First-principles data

compound & case & theory & remark & adsorption energy for molecular (undissociated) adsorption, negative if favourable [eV] \\
\hline
a-HfO$_2$ with a surface OH coverage of 6.7 per nm² & HfCl4 adsorbed on a full inhibitor layer of trichloro(propyl)silane (bound by Si(nPr)Cl3 + H* → SiC3H7Cl2* + HCl; 2.5 per nm²), less one molecule per cell,, surface cell area 1.19 nm² & ωB97M-V//r2SCAN+rVV10 & not checked against measurements; one patch of a glass that a learned potential made & -2.16 \\